Calculated properties

We ran r²SCAN+rVV10 on Ba2MgCl6 (P-62m) and found that its max. k_t² is 3.7 %, its d33,max is 17.0 pC/N, its largest e33 over all crystal orientations is 0.63 C/m2, its highest longitudinal piezoelectric g constant is 101.1 mV m/N, its hydrostatic charge constant (dh) is 0.0 pC/N and its maximum shear piezoelectric coefficient is 34.0 pC/N.
We ran DFT (r2SCAN) on Ca4Ga3Al3O12Te (P-43n) and found that its max. k_t² is 2.9 %, its d33,max is 8.4 pC/N, its largest e33 over all crystal orientations is 0.56 C/m2, its maximum effective transverse piezoelectric coefficient e31,f is 0.57 C/m2, its highest longitudinal piezoelectric g constant is 99.5 mV m/N and its highest thin-film figure of merit for energy harvesting (e31,f²/ε) is 4.0 GPa.